Simulation summary

r2SCAN+rVV10//rev-vdW-DF2 gives the reaction CHCHCCH* + O* → CHCCHC* + OH* on Ir(100) (remark: the same calculation in rev-vdW-DF2 missed its lab check) an activation barrier from reactants adsorbed at infinite separation of 1.00 eV.
rev-vdW-DF2 predicts that the surface step MoH₂* + H* ⟶ MoH* + H₂* on Mo₅Si₃(110) terminated by Si (remark: this method missed its lab check; a much lower path may exist) has an activation barrier from reactants adsorbed at infinite separation of 2.02 eV.
r2SCAN+rVV10//rev-vdW-DF2 predicts that the step MoCl₄* + SiI₃* → MoCl₃* + SiClI₃* on the Mo/Si-terminated (110) facet of tetragonal MoSi₂ (remark: the same calculation in rev-vdW-DF2 missed its lab check) has an activation barrier from reactants adsorbed at infinite separation of 1.37 eV.
optB88-vdW//rev-vdW-DF2 predicts that the reaction Rh(MeCp)(chd)* + O* → Rh(cyclo[CH2CHCHCHCHCH])(MeCp)* + OH* on Rh(100) (chd: 1,3-cyclohexadiene) (remark: the same calculation in rev-vdW-DF2 missed its lab check; an adsorbed state has a lower form, perhaps behind a barrier; a lower minimum lies just before the saddle; the top lies below the separated reactants or products) has an activation barrier from reactants adsorbed at infinite separation of -0.71 eV.
rev-vdW-DF2 gives the reaction SiCH3* + H* → CH4* + Si* on Si/Ti-terminated Ti5Si3(0001) (remark: this method missed its lab check; the program warned about an electronic state; a stray imaginary mode, so a lower structure may lie near; a lower path, on which other bonds change too, may exist; a much lower path may exist) an activation barrier from reactants adsorbed at infinite separation of 3.90 eV.
optB88-vdW//rev-vdW-DF2 predicts that the reaction Ni(Me-amd)2* + H* → Ni(Me-amd)* + HMe-amd* on Ni/Si-terminated NiSi(111) precovered with 2.6 H per nm² (1.54 nm² cell, HMe-amd: N,N'-dimethylacetamidine, Me-amd: N,N'-dimethylacetamidinate) (remark: the same calculation in rev-vdW-DF2 missed its lab check on clean surfaces' barriers; the layer rearranges into a higher form than its reference, and a lower one may exist) has an activation barrier from reactants adsorbed at infinite separation of 1.25 eV.
RPBE//rev-vdW-DF2 predicts that the reaction RhCl3* + H* → RhCl2* + HCl* on Si-terminated MnP-type RhSi(011) (axes b < a < c) precovered with 15.2 H per nm² (lateral cell area: 1.58 nm²) (remark: an adsorbed state may be short-lived; the barrier may be too low, as DFT didn't follow the whole path; a lower path may have been missed) has an activation barrier from reactants adsorbed at infinite separation of 1.15 eV.
optB88-vdW//rev-vdW-DF2 gives the reaction Co(tmeda)Cl2* + Si(CH3)3* → Co(tmeda)Cl* + SiCl(CH3)3* on Co(0001) (tmeda: tetramethylethylenediamine) (remark: the same calculation in rev-vdW-DF2 missed its lab check; a bond is so stretched that an adsorbate may be little more than its pieces; the barrier may be far too high, as the path may not begin at the reactant's lowest pose; the path may not begin at the reactant's pose; only an estimate, as no saddle converged) an activation barrier from reactants adsorbed at infinite separation of 1.78 eV.
rev-vdW-DF2 gives the reaction Zr(CH3CH(CH2)CH3)I3* + H* → ZrI3* + CH3CH(CH3)CH3* on Al-terminated D023-ZrAl3(110) (remark: this method missed its lab check) an activation barrier from reactants adsorbed at infinite separation of 0.70 eV.
RPBE//rev-vdW-DF2 gives the surface step Si₂H₆* + F* → SiH₃SiH₂* + HF* on the Si-terminated Mo₃Si(110) surface carrying 14.8 preadsorbed F per nm² (lateral cell area: 1.35 nm²) (remark: the surface itself rearranges; the layer rearranges into a lower form than its reference; it may split as it lands; the layer has a lower arrangement that the search missed; the barrier may be too high, as the path starts above the reactants' lowest state; the layer rearranges into a higher form than its reference, and a lower one may exist; may include a further rebuilding of the surface) an activation barrier from reactants adsorbed at infinite separation of 2.85 eV.
RPBE//rev-vdW-DF2 predicts that NH* + O* → OH* + N* on Pt(111) has an activation barrier from reactants adsorbed at infinite separation of 1.51 eV.
r2SCAN+rVV10//rev-vdW-DF2 gives the reaction HfCpCl3* + H* → HfCpCl2* + HCl* on Hf/N-terminated HfN(100) (remark: the same calculation in rev-vdW-DF2 missed its lab check; freeing the products takes more than this barrier; only an estimate, as no saddle converged; a reactant or product has no intact minimum) an activation barrier from reactants adsorbed at infinite separation of 3.03 eV.